Computed values

When Mg4AlSn (P4/mmm, No. 123) is calculated with PBEsol (remark: without LO-TO splitting), the highest-frequency Γ mode without LO–TO splitting is 274 cm⁻¹. We ran EAM (force field) on CoNi2 (P-3m1) (remark: without LO-TO splitting) and found that its highest-frequency Γ mode without LO–TO splitting is 278 cm⁻¹. We ran PET-MAD-S 1.6 (machine-learned potential) on AlB2P2As (C2) (remark: without LO-TO splitting) and found that its highest-frequency Γ mode without LO–TO splitting is 707 cm⁻¹. When RuPdO4 (Cmmm, No. 65) is calculated with PBEsol (remark: without LO-TO splitting), the highest-frequency Γ mode without LO–TO splitting is 709 cm⁻¹. We ran PET-OMat-S (machine-learned potential) on Co2NiCu2 (R-3m, No. 166) (remark: without LO-TO splitting) and found that its highest-frequency Γ mode without LO–TO splitting is 273 cm⁻¹. We ran PBEsol on KTlAu2Te2 (P-3m1, No. 164) (remark: without LO-TO splitting) and found that its highest-frequency Γ mode without LO–TO splitting is 129 cm⁻¹. We ran PBEsol on MnGaGe (I4/mmm, No. 139) (remark: without LO-TO splitting) and found that its highest-frequency Γ mode without LO–TO splitting is 278 cm⁻¹. We ran PET-OMat-S (machine-learned potential) on Ca3Pd2Au (Cmmm, No. 65) (remark: without LO-TO splitting) and found that its highest-frequency Γ mode without LO–TO splitting is 194 cm⁻¹. When La3Ni2N3P2 (I4/mmm) is calculated with PBEsol (remark: without LO-TO splitting), the highest-frequency Γ mode without LO–TO splitting is 795 cm⁻¹. When ScRhCuSi2 (I-4m2, No. 119) is calculated with PBEsol (remark: without LO-TO splitting), the highest-frequency Γ mode without LO–TO splitting is 497 cm⁻¹. When Ca5Au4Ge (P4/mmm) is calculated with PBEsol (remark: without LO-TO splitting), the highest-frequency Γ mode without LO–TO splitting is 203 cm⁻¹. When CrMnCoSi (F-43m, No. 216) is calculated with MACE-MPA-0 (machine-learned potential) (remark: without LO-TO splitting), the highest-frequency Γ mode without LO–TO splitting is 327 cm⁻¹. When NaCrF6 (Fm-3m, No. 225) is calculated with SevenNet-l3i5 (machine-learned potential) (remark: without LO-TO splitting), the highest-frequency Γ mode without LO–TO splitting is 609 cm⁻¹. When Zn2GaNO2 (Cmc21, No. 36) is calculated with SevenNet-0 (machine-learned potential) (remark: without LO-TO splitting), the highest-frequency Γ mode without LO–TO splitting is 655 cm⁻¹. We ran PET-OMat-S (machine-learned potential) on BaIn2Te4 (P4/nbm) (remark: without LO-TO splitting) and found that its highest-frequency Γ mode without LO–TO splitting is 183 cm⁻¹. When LaNiAl4Ge2 (R-3m, No. 166) is calculated with PET-OMat-S (machine-learned potential) (remark: without LO-TO splitting), the highest-frequency Γ mode without LO–TO splitting is 315 cm⁻¹. We ran SevenNet-l3i5 (machine-learned potential) on Sr2Sn3O8 (C2/m, No. 12) (remark: without LO-TO splitting) and found that its highest-frequency Γ mode without LO–TO splitting is 581 cm⁻¹. When Al2WO6 (P-31m, No. 162) is calculated with PET-OMAD-S (machine-learned potential) (remark: without LO-TO splitting), the highest-frequency Γ mode without LO–TO splitting is 857 cm⁻¹. When MgTaIrZn (F-43m, No. 216) is calculated with MACE-MPA-0 (machine-learned potential) (remark: without LO-TO splitting), the highest-frequency Γ mode without LO–TO splitting is 295 cm⁻¹. We ran EAM (force field) on PtPd3Au2 (P4/mmm) (remark: without LO-TO splitting) and found that its highest-frequency Γ mode without LO–TO splitting is 177 cm⁻¹. We ran PBEsol on Cs4TeHI (I4mm) (remark: without LO-TO splitting) and found that its highest-frequency Γ mode without LO–TO splitting is 613 cm⁻¹. We ran EAM (force field) on Ti2Ni3Cu3 (R32, No. 155) (remark: without LO-TO splitting) and found that its highest-frequency Γ mode without LO–TO splitting is 312 cm⁻¹. We ran MACE-MPA-0 (machine-learned potential) on Ir4Rh3 (I4/mmm, No. 139) (remark: without LO-TO splitting) and found that its highest-frequency Γ mode without LO–TO splitting is 206 cm⁻¹. When CoPt4 (I4/m, No. 87) is calculated with PET-OMat-S (machine-learned potential) (remark: without LO-TO splitting), the highest-frequency Γ mode without LO–TO splitting is 173 cm⁻¹.